1. (110) AuIn surface in P4/mmm, 15.6 Å thin film: revPBE+D3(BJ) (remark: doubtful) density of states within about 0.2 eV of the Fermi energy 0.307 states/eV per atom
2. 3R-NbS₂: DFT-LDA density of states within about 0.2 eV of the Fermi energy 0.931 states/eV per atom, average electron speed at the Fermi level 2.338 10⁵ m/s
3. D023 HfAl3 in I4/mmm, (100) surface, 5.9 Å film: DFT-LDA density of states within about 0.2 eV of the Fermi energy 0.642 states/eV per atom
4. RuIrSi₄ in R3̄m: DFT (PBEsol) density of states within about 0.2 eV of the Fermi energy 0.404 states/eV per atom
5. (010) ordered W₀.₅Mo₀.₅Si₂ surface in Cmmm, 7.8 Å thin film: DFT (PBEsol) density of states within about 0.2 eV of the Fermi energy 0.498 states/eV per atom
6. HfTiGa2As2 in C2, (100) surface, 6.7 Å film: DFT (PBEsol) density of states within about 0.2 eV of the Fermi energy 0.683 states/eV per atom
7. Co3Fe in Pm-3m, (111) surface, 6.0 Å film: DFT (PBEsol) (remark: doubtful) density of states within about 0.2 eV of the Fermi energy 1.046 states/eV per atom
8. NbMoS₄ in Cm, 2D form, 1L: DFT (PBE) density of states within about 0.2 eV of the Fermi energy 0.488 states/eV per atom